| Crystal | Symmetry | Method | Formation energy [eV per atom] |
|---|---|---|---|
| YAgIn | P-62m | DFT (r2SCAN) | -0.52 |